Simulation summary

Me2O adsorbed on α-cristobalite SiO2(101) with 4.9 single silanols per nm², coverage 0.61 per nm², intact | rev-vdW-DF2//r²SCAN+rVV10 (remark: the same calculation in r2SCAN+rVV10 missed its lab check) | adsorption energy (negative if bound): -0.62 eV
GaMe3 adsorbed on bare bixbyite In2O3(111), coverage 0.56 per nm², intact | r²SCAN+rVV10 (remark: not checked against measurements; at best metastable, as a reacted form is lower in r2SCAN+rVV10) | adsorption energy (negative if bound): -1.63 eV
CH$_2$CO adsorbed on the Ir(111) surface precovered with 7.8 × 10^14 CO/cm², 1.03 nm² cell | rev-vdW-DF2 (remark: this method missed its lab check on clean surfaces; the layer rearranges into a higher form than its reference, and a lower one may exist) | adsorption energy (negative if bound): -1.13 eV | change in adsorption energy from the clean surface (positive if weaker): 0.71 eV
atomic Br adsorbed on Ru(0001), with a quarter layer of O in hcp hollows (2×2), coverage 0.99 per nm² | rev-vdW-DF2 (remark: not checked against measurements) | adsorption energy (negative if bound): -3.17 eV | adsorption energy (against half a free Br2 molecule): -1.93 eV
MoF$_5$(ads) on Mo(111) | rev-vdW-DF2 (remark: this method missed its lab check; some starts fell apart, so it may be short-lived) | adsorption energy (negative if bound): -4.95 eV | formation energy (against Mo(s), HF(g) and H2(g)): -5.57 eV
benzene adsorbed on bare TiN(100), coverage 0.86 per nm², intact | vdW-DF2 (remark: the same calculation in r2SCAN+rVV10 missed its lab check) | adsorption energy (negative if bound): -0.52 eV
MoCl$_4$/Mo$_3$Si(110) (Si-terminated) | optB88-vdW//rev-vdW-DF2 (remark: the same calculation in rev-vdW-DF2 missed its lab check) | adsorption energy (negative if bound): -3.21 eV | formation energy (against Mo(s), HCl(g) and H2(g)): -4.01 eV
Hacac(ads) on Rh(211), Hacac: acetylacetone (enol) | optB88-vdW//rev-vdW-DF2 (remark: the same calculation in rev-vdW-DF2 missed its lab check) | adsorption energy (negative if bound): -2.03 eV | formation energy (against CH4(g), H2O(g) and H2(g)): 3.20 eV
HF adsorbed on Si(100)-(2×1), with one F on each dimer atom, coverage 0.85 per nm², intact | CCSD(T)-corrected RPA+rSE//r²SCAN+rVV10 (remark: not checked against measurements) | adsorption energy (negative if bound): -0.33 eV
CH$_3$* on Si-terminated HfSi(210) (cell axes b < c < a) | r²SCAN+rVV10//rev-vdW-DF2 (remark: the same calculation in rev-vdW-DF2 missed its lab check) | adsorption energy (negative if bound): -1.85 eV | formation energy (against CH4(g) and H2(g)): 0.50 eV
Ta(NtBu)(NEt2)3 adsorbed on hydroxylated monoclinic HfO2(-111), with 2.3 terminal OH and 2.3 bridging OH per nm², coverage 0.57 per nm², intact | RPBE-D3//r²SCAN+rVV10 (remark: not checked against measurements; at best metastable, as a reacted form is lower in r2SCAN+rVV10) | adsorption energy (negative if bound): -1.43 eV
CO$_2$ on β-Si$_3$N$_4$(0001) with 6.0 F and 6.0 NH per nm², coverage 0.67 per nm², intact | r²SCAN+rVV10 (remark: not checked against measurements) | adsorption energy (negative if bound): -0.27 eV
HCOOH adsorbed on H-terminated 4H-SiC(0001), with one H on each top Si atom, coverage 1.02 per nm², intact | rev-vdW-DF2//r²SCAN+rVV10 (remark: not checked against measurements) | adsorption energy (negative if bound): -0.16 eV
AlMe3 adsorbed on GaN(0001), with OH on three in four of the top Ga atoms and H2O on the rest, coverage 0.95 per nm², intact | RPA+rSE@PBEsol//r²SCAN+rVV10 (remark: not checked against measurements; the slab has an unscreened polarization field; counts from the monomer, though the vapour can be largely dimers; the surface is metastable, as it has a lower form; at best metastable, as a reacted form is lower in r2SCAN+rVV10) | adsorption energy (negative if bound): -1.19 eV
cyclo[CH2CH2CH2CHCH] adsorbed on Ni-terminated δ-Ni2Si(100) (axes b < a < c) | RPBE//rev-vdW-DF2 (remark: the same calculation in rev-vdW-DF2 missed its lab check) | adsorption energy (negative if bound): -0.53 eV | formation energy (against CH4(g) and H2(g)): 4.84 eV
H$_2$Se adsorbate on a hydroxylated α-Al$_2$O$_3$(0001) surface with a bridging OH coverage of 15.3 per nm², coverage 0.73 per nm², intact | ωB97M-V//r²SCAN+rVV10 (remark: not checked against measurements) | adsorption energy (negative if bound): -0.35 eV
WOI$_2$(ads) on W(110) | rev-vdW-DF2 (remark: this method missed its lab check; some starts fell apart, so it may be short-lived) | adsorption energy (negative if bound): -6.17 eV | formation energy (against W(s), HI(g), H2O(g) and H2(g)): -4.66 eV
O$_2$(ads) on Al$_3$Sc(111) with Al/Sc termination | rev-vdW-DF2 (remark: this method missed its lab check; some starts fell apart, so it may be short-lived) | adsorption energy (negative if bound): -3.69 eV | formation energy (against H2O(g) and H2(g)): 1.16 eV
SiF4 adsorbed on Ru/Si-terminated CsCl-type RuSi(110) | rev-vdW-DF2 (remark: this method missed its lab check) | adsorption energy (negative if bound): -0.20 eV | formation energy (against HF(g), SiH4(g) and H2(g)): -5.35 eV
Al(CH3CH(CH2)CH3)3 adsorbed on Al-terminated θ-CuAl2(001) precovered with 2.7 CH3CH(CH2)CH3 per nm², 1.83 nm² cell | optB88-vdW//rev-vdW-DF2 (remark: the same calculation in rev-vdW-DF2 missed its lab check on clean surfaces; the layer rearranges into a higher form than its reference, and a lower one may exist; it may split as it lands; the search may have missed a lower arrangement of the layer) | adsorption energy (negative if bound): -1.56 eV
phenol adsorbed on hydroxylated monoclinic ZrO2(-111), with 4.5 bridging OH per nm², coverage 0.75 per nm², intact | HSE06-D3//r²SCAN+rVV10 (remark: not checked against measurements; at best metastable, as a reacted form is lower in r2SCAN+rVV10; a bond of the surface opens) | adsorption energy (negative if bound): -1.72 eV
GeCl2 adsorbed on bare Cu(111), coverage 1.14 per nm², intact | rev-vdW-DF2 (remark: the same calculation in r2SCAN+rVV10 missed its lab check; at best metastable, as a reacted form is lower in r2SCAN+rVV10) | adsorption energy (negative if bound): -1.50 eV
CH$_3$CHCH$_2$ adsorbed on Si-terminated TiSi$_2$(111) (Strukturbericht C54) | rev-vdW-DF2 (remark: this method missed its lab check) | adsorption energy (negative if bound): -0.76 eV | formation energy (against CH4(g) and H2(g)): 2.07 eV
ScCp2Cl adsorbed on Sc/Si-terminated ScSi(010) (axes c < a < b) | RPBE//rev-vdW-DF2 (remark: the same calculation in rev-vdW-DF2 missed its lab check) | adsorption energy (negative if bound): -0.65 eV | formation energy (against Sc(s), CH4(g), HCl(g) and H2(g)): 8.50 eV
CH$_3$N(CH$_3$)CH$_2$C(CH$_3$)O adsorbed on (111)-oriented, Ni/Si-terminated NiSi after prior adsorption of 10.4 O atoms per nm², 1.16 nm² cell | rev-vdW-DF2 (remark: this method missed its lab check on clean surfaces; the surface itself rearranges; the layer rearranges into a lower form than its reference; the layer has a lower arrangement that the search missed; the search may have missed a lower arrangement of the layer; may include a further rebuilding of the surface) | adsorption energy (negative if bound): -3.26 eV | change in adsorption energy from the clean surface (positive if weaker): -0.52 eV
AlCl3 adsorbed on a free monolayer of MoS2, coverage 0.72 per nm², intact | RPA+rSE@PBEsol//r²SCAN+rVV10 (remark: not checked against measurements; counts from the monomer, though the vapour can be largely dimers) | adsorption energy (negative if bound): -0.78 eV
BuSH adsorbed on bare α-MoO3(010), coverage 0.77 per nm², intact | rev-vdW-DF2//r²SCAN+rVV10 (remark: not checked against measurements; the gap nearly closes, so it's sensitive to the cell and method) | adsorption energy (negative if bound): -0.41 eV
NH$_3$ adsorbed on clean cubic TaN(100) (distorted), coverage 0.65 per nm², intact | RPBE (remark: the same calculation in r2SCAN+rVV10 missed its lab check; the thin slab distorts; the surface is metastable, as it has a lower form) | adsorption energy (negative if bound): -0.78 eV
SiH2(NMe2)2 adsorbed on bare anatase TiO2(101), coverage 0.86 per nm², intact | HSE06-D3//r²SCAN+rVV10 (remark: not checked against measurements; partly dissociated, with a bond stretched by over 18%) | adsorption energy (negative if bound): -1.74 eV
TaI$_5$/Al$_3$Ta(110) (Al-terminated) | r²SCAN+rVV10//rev-vdW-DF2 (remark: the same calculation in rev-vdW-DF2 missed its lab check; some starts fell apart, so it may be short-lived) | adsorption energy (negative if bound): -2.89 eV | formation energy (against Ta(s), HI(g) and H2(g)): -6.45 eV